Simulation summary

## molybdenum substituted for silicon at the Σ11 (113)[1-10] symmetrical tilt grain boundary in fluorite-structured CoSi2, substitutional at a Si site 1.4 Å from the GB plane, one solute per 0.94 nm²
r2SCAN meta-GGA results
remark: not checked against measurements
solute binding energy relative to a substitutional site in bulk CoSi2, negative if bound: 0.16 eV

## Si substituting for Co at the coincidence interface of Si-terminated CoSi2(111) with Ru(0001), substituting on the most open Co site, one antisite atom per 0.86 nm², matched at 7:13 surface cells, rotated by 5.2°, Ru strained by 2% and 2%
r2SCAN meta-GGA results
remark: not checked against measurements; an idealized interface, with no sites tried inside the Ru
solute binding energy relative to a substitutional site in bulk CoSi2, negative if bound: -0.97 eV

## Al_Si at the CoSi2(111) (Si-terminated)/TaN(0001) (WC-type, Ta-terminated) coincidence interface, area per solute 0.86 nm², supercell with 7:12 surface cells, rotation angle 10.9°, in-plane strains in TaN of -2.2% and -2.2%
r2SCAN meta-GGA results
remark: not checked against measurements; an idealized interface, with no sites tried inside the TaN
solute segregation energy to the energetically preferred site from a substitutional site in bulk CoSi2 (negative if bound): -0.37 eV

## Cu substituting for Co at the coincidence interface of Si-terminated CoSi2(111) with β-Si3N4(0001), substituting on the most open Co site, one solute atom per 0.49 nm², matched at 4:1 surface cells, rotated by 0°, Si3N4 strained by -1.2% and -1.2%
r2SCAN meta-GGA results
remark: not checked against measurements; an idealized interface, with no sites tried inside the Si3N4
solute binding energy relative to a substitutional site in bulk CoSi2, negative if bound: -0.49 eV

## Cl substituting for Co at the coincidence interface of Si-terminated CoSi2(111) with Ti(0001), substituting on the most compressed Co site, one solute atom per 0.86 nm², matched at 7:12 surface cells, rotated by 10.9°, Ti strained by -2.2% and -2.2%
r2SCAN meta-GGA results
remark: not checked against measurements; an idealized interface, with no sites tried inside the Ti; the partner has distorted; the host has moments that may be an artifact; the interface was relaxed in a higher electronic state; an atom of the other material was displaced; the solute relaxes over 1 Å off that site
solute binding energy relative to a substitutional site in bulk CoSi2, negative if bound: -2.79 eV